Simulation summary

formula	space group	case	method	remark	result
CsPO2N2H4	#96	-	DFT (r2SCAN)	-	upper limit of the phonon spectrum 3480 cm^-1; highest LO phonon frequency at Γ 3480 cm^-1; average phonon frequency ⟨ω⟩ 962 cm^-1; Debye temperature from the mean phonon frequency 1845 K; widest phononic band gap 1718 cm^-1; zero-point energy (ZPE) 178.8 meV/atom
hafnium silicate	#141	p-type conduction	PBEsol on HSE06 bands	Along at least one direction, the mobility isn't converged; The power factor isn't converged with the carriers' mesh of wavevectors	μ_drift (∥ a, 300 K) 9.1 cm²/Vs; drift mobility along the c axis at 300 K 3.2 cm²/Vs